DFT results

At the PBEsol level, the (100) surface of tetragonal CaFeNiSi2 (space group I-4m2) (11.6 Å thick) shows a net magnetization of 0.09 μ_B/atom.